First-principles data

crystal  symmetry  method  conduction-band effective mass [m_0]
GaCsAsH  #156  DFT (r2SCAN)  0.10